Al2B4N3P3 [C222], +1.5% uniaxial strain along [100] by r2SCAN meta-GGA -> E_strain 2.520 meV per atom, longitudinal stress in uniaxial tension (+) or compression (−) 5.443 GPa
cubic Mg4TeSe3 [Pm-3m, #221], (111) plane strained biaxially by -1% by PBEsol+D3(BJ)-ATM -> E_strain 1.742 meV per atom, average in-plane stress (tensile positive) -1.358 GPa
YInGa2N4 [I-4], -1.2% biaxial strain in the (001) plane by r2SCAN meta-GGA -> E_strain 1.619 meV per atom, average in-plane stress (tensile positive) -1.594 GPa
tetragonal Ti2SiC [P4/mmm, #123], +1% strain along the [100] axis, no transverse cell relaxation by SevenNet-l3i5 (machine-learned potential) -> E_strain 1.008 meV per atom, longitudinal stress in uniaxial tension (+) or compression (−) 2.358 GPa
tetragonal YZrIr2Al [I-4m2, #119], [001] axis strained uniaxially by -2.4% by r2SCAN meta-GGA (remark: doubtful) -> E_strain 5.044 meV per atom
monoclinic KTl2InBr4 [P2/m, #10], (100) plane strained biaxially by -2.4% by r2SCAN meta-GGA -> E_strain 2.028 meV per atom, average in-plane stress (tensile positive) -0.372 GPa
lonsdaleite germanium, (0001) plane strained biaxially by +1.6% by PET-OMat-S (machine-learned potential) -> E_strain 5.073 meV per atom, average in-plane stress (tensile positive) 2.095 GPa
SbSO [I4/mmm], +2% uniaxial strain along [110] by PET-MAD-S 1.6 (machine-learned potential) -> E_strain 3.581 meV per atom, longitudinal stress in uniaxial tension (+) or compression (−) 3.315 GPa
Hg5SSeTe3 [R3m], +2% uniaxial strain along [0001], other dimensions held by r2SCAN meta-GGA -> E_strain 2.914 meV per atom, longitudinal stress in uniaxial tension (+) or compression (−) 1.431 GPa
SrCa3O4 [Pm-3m], +2% biaxial strain in the (001) plane by r²SCAN+D3(BJ)-ATM -> E_strain 8.449 meV per atom, average in-plane stress (tensile positive) 4.409 GPa
rhombohedral GaAl3N4 [R-3m, #166], -3% biaxial (0001) strain at constant perpendicular cell length by r2SCAN meta-GGA -> E_strain 39.01 meV per atom, average in-plane stress (tensile positive) -25.66 GPa
trigonal InGaSTe [P-3m1, #164], (0001) plane strained biaxially by -1% by DFT-LDA -> E_strain 1.397 meV per atom, average in-plane stress (tensile positive) -0.857 GPa
tetragonal Ga2AlSb3 [I-4m2, #119], +3.6% strain along the [100] axis, no transverse cell relaxation by DFT (PBEsol) -> E_strain 10.43 meV per atom, longitudinal stress in uniaxial tension (+) or compression (−) 3.187 GPa
wurtzite AlN [P63mc], -2.4% biaxial strain in the (11-20) plane by vdW-DF2 -> E_strain 15.80 meV per atom, average in-plane stress (tensile positive) -9.544 GPa
trigonal Ga3AlAs2Sb2 [P3m1, #156], (11-20) plane strained biaxially by -1% by r2SCAN meta-GGA -> E_strain 2.056 meV per atom, average in-plane stress (tensile positive) -1.334 GPa
α-cristobalite silicon dioxide [P4_12_12, #92], +2% biaxial (100) strain at constant perpendicular cell length by DFT (PBEsol) -> E_strain 0.778 meV per atom, average in-plane stress (tensile positive) 0.760 GPa
trigonal NiCu2 [P-3m1, #164], [11-20] axis strained uniaxially by +0.75% by MEAM (force field) -> E_strain 0.338 meV per atom, longitudinal stress in uniaxial tension (+) or compression (−) 1.236 GPa
trigonal HgZn3STe3 [P3m1, #156], (10-10) plane strained biaxially by +0.8% by r2SCAN meta-GGA -> E_strain 0.983 meV per atom, average in-plane stress (tensile positive) 0.688 GPa
orthorhombic Rb2LiBi [Cmcm, #63], (001) plane strained biaxially by +1% by vdW-DF-C09 -> E_strain 0.684 meV per atom, average in-plane stress (tensile positive) 0.271 GPa
rhombohedral Mg2In3GaO8 [R-3m, #166], -3.6% biaxial (11-20) strain at constant perpendicular cell length by DFT (PBEsol) -> E_strain 36.06 meV per atom, average in-plane stress (tensile positive) -14.10 GPa
zinc-blende ZnSe, [111] axis strained uniaxially by +3% by PBEsol+U -> E_strain 5.430 meV per atom, longitudinal stress in uniaxial tension (+) or compression (−) 2.881 GPa
cubic ZrMnCoGe [F-43m, #216], (001) plane strained biaxially by +1.5% by SevenNet-0 (machine-learned potential) -> E_strain 0.029 meV per atom, average in-plane stress (tensile positive) 0.153 GPa
trigonal MgZnS2 [P3m1, #156], +2.4% biaxial (0001) strain at constant perpendicular cell length by PET-OMat-S+D3(BJ) (machine-learned potential) -> E_strain 10.71 meV per atom, average in-plane stress (tensile positive) 3.256 GPa
orthorhombic GaAl3PAs3 [Amm2, #38], +3% biaxial (001) strain at constant perpendicular cell length by DFT (PBEsol) -> E_strain 19.43 meV per atom, average in-plane stress (tensile positive) 4.447 GPa